DFT results

crystal, symmetry, theory, result
Cr2AlB2 MAB phase, -, r²SCAN, bulk elastic modulus 206 GPa
CsOsO3N, Pnma, HSE06, calculated band-gap energy 4.31 eV
copper magnesium gallium selenide (CuMg2GaSe4), I-42m, r²SCAN, bulk elastic modulus 58 GPa
Hf-Zr-Pt compound HfZr2Pt9, P4/mmm, r²SCAN, volume 16.2 Å^3/atom